First-principles data

compound; space group; system; functional; remark; result
tetragonal Nb4NiSi; P4/mcc; (211) face; BEEF-vdW, on RPBE's structures; -; adsorption energy of H by BEEF-vdW -0.84 eV
orthorhombic KMgCl3; -; -; TDDFT on the F centre (PBE0, in an embedded cluster); -; "mean energy of the F centre's absorption band by TDDFT 3.46 eV; photon energy of the lowest part of the F centre's band by TDDFT 2.842 eV; splitting of the F centre's band by TDDFT 0.97 eV"
monoclinic La2Ni2O5; C2/c; -; HSE06; -; magnetic moment 0.00 μB per atom
stibioclaudetite (SbAsO3); P21/c; (010) surface; r²SCAN; -; adsorption energy of whole CH4 in r2SCAN -0.06 eV
hexagonal Ru7B3; P63mc; (10-10) face; r²SCAN; -; "adsorption energy of H2O by r2SCAN -0.77 eV; adsorption energy of NH3 by r2SCAN -1.26 eV; adsorption energy of H2O less that of NH3 by r2SCAN 0.488 eV"
monoclinic Bi2W3O10(TeO3)2; C2/c; -; r²SCAN; -; formation energy -1.82 eV per atom
Ba(ClO3)2·H2O; C2/c; -; r2SCAN+rVV10; -; bulk modulus 39 GPa
Ba3Sc2O7; I4/mmm; -; r²SCAN; -; formation energy -3.02 eV per atom
monoclinic Sc5HfN4; C2/m; -; PBEsol; -; formation energy -1.68 eV per atom
Rb8Ta6O19; I4/m; (001) surface; r²SCAN; -; surface energy 0.42 J/m²
hexagonal Sc2AsS; P63/mmc; (10-10) face; r²SCAN; -; work function 3.89 eV
trigonal PbSn2Te3; P-3m1; -; r2SCAN+rVV10; -; "density 7.06 g/cm³; energy above competing phases 2 meV/atom; cohesive energy 3.27 eV/atom"
tetragonal ZrPd7As2; I4/mmm; (001) face; the study of adsorption in BEEF-vdW (on RPBE's structures); -; "spread of the adsorption energy of H over BEEF-vdW's ensemble 0.11 eV; spread of the adsorption energy of CO over BEEF-vdW's ensemble 0.18 eV; spread of the adsorption energy of H less that of CO over BEEF-vdW's ensemble 0.13 eV"
monoclinic Bi3SbSe6; P21/m; (10-2) face; r2SCAN+D4; -; ionization energy 5.37 eV
tetragonal Ca47CrSn16O16; I4/mmm; -; r²SCAN; the magnetic order is undecided; "largest atomic moment 3.28 μB; magnetisation 0.03 T; size of the spin polarisation at Fermi level 83 %; lead of parallel spins over the best other order 0.0 meV per magnetic atom"
Tl5Hg2I4Br5; I4/mcm; -; r2SCAN+rVV10; -; magnetic moment 0.00 μB per atom
hexagonal Cu6ZnGe; P-6m2; -; optB86b-vdW; -; magnetic moment 0.00 μB per atom
hexagonal SrGaAsO; P63mc; -; HISS; -; "theoretical band gap by HISS 2.54 eV; theoretical excess of the least direct gap over the band gap by HISS 0.00 eV"
tetragonal Sc5Ir4Ge10; P4/mbm; -; r²SCAN; -; "density 8.48 g/cm³; energy above competing phases 28 meV/atom; cohesive energy 5.32 eV/atom; states at Fermi level 0.37 per eV per atom"
hexagonal BaGeTeO6; P-6c2; -; evGW0; -; theoretical band gap 6.17 eV
Mg16Ag23Zn8; P2; no spin; r²SCAN; -; formation energy -0.15 eV per atom
tetragonal MnAu4; I4/m; (121) face; r²SCAN; -; adsorption energy of whole H2O in r2SCAN -0.67 eV
In28Ga3SbO48; P-1; -; r²SCAN; -; "shear modulus 65 GPa; Young's modulus 173 GPa"
SnWO4; Pnna; carriers: holes; HSE06; -; "hole mass in HSE06, in the lightest direction 2.16 mₑ; hole mass in HSE06, in the heaviest direction 4.20 mₑ; assured density-of-states mass of the holes in HSE06 4.92 mₑ; complexity factor of the holes in HSE06 2.9; assured complexity factor of the holes in HSE06 2.9; least vertical distance from the holes' band to the next, near its edge, in HSE06 0.00 eV"